First-principles data

α-cristobalite SiO2(101) with 4.9 single silanols per nm², those unreacted O-H bonds that were held in place (5 per cell) around the step O-H* + InMe3 → O-InMe2* + CH4, 1.6 nm² cell by finite-field PBEsol (remark: not checked against measurements; each bond is taken as a local mode) => integrated molar absorption coefficient summed over their IR stretching bands (before the step, field normal to the surface) 35 km/mol